DFT results

Within DFT (r2SCAN), orthorhombic Fe1 Ga1 Mn4 (Cmmm) (elements: metals) is found to have a formation energy E_f of the most favorable swap defect between two different elements of 0.12 eV.
orthorhombic Al2 Ru3 Si4 (Cmcm) was studied in DFT (r2SCAN), where its formation energy E_f of the most favorable swap defect between two different elements equals 0.34 eV.
monoclinic Cu2 Ge1 O3 (Cc) was studied in DFT (r2SCAN), where its formation energy E_f of the most favorable swap defect between two different elements equals 1.16 eV.
Within DFT (r2SCAN), Ag2CdSnS4 (I-42m) is found to have a formation energy E_f of the most favorable swap defect between two different elements of 0.21 eV.
tetragonal Ag2 Cd1 Sn1 Te4 (I-4) (elements: metals) was studied in r2SCAN+rVV10, where its formation energy E_f of the most favorable swap defect between two different elements equals 0.17 eV.
Within DFT (r2SCAN), tetragonal Po1 Sn1 Th1 (I4/mmm) is found to have a formation energy E_f of the most favorable swap defect between two different elements of 1.67 eV.
Within DFT (r2SCAN), UCoNi (Imma) is found to have a formation energy E_f of the most favorable swap defect between two different elements of 0.02 eV.
monoclinic As1 Sb1 Te3 (C2/m) was studied in r2SCAN+rVV10, where its formation energy E_f of the most favorable swap defect between two different elements equals -0.07 eV.